1. triclinic Au4Se4IBr3 in P1: PET-MAD-S 1.6 (machine-learned potential) (remark: without LO-TO splitting) highest-frequency Γ mode without LO–TO splitting 240 cm-1
2. tetragonal TiTe in I41md, on the lattice of HfTe: MACE-MPA-0 (machine-learned potential) (remark: without LO-TO splitting) highest-frequency Γ mode without LO–TO splitting 161 cm-1
3. tetragonal Sr4OSe3 in P4/mmm: r²SCAN+D3(BJ) (remark: without LO-TO splitting) highest-frequency Γ mode without LO–TO splitting 313 cm-1
4. ZrSnSe4 in C2/m: rVV10 (remark: without LO-TO splitting) highest-frequency Γ mode without LO–TO splitting 228 cm-1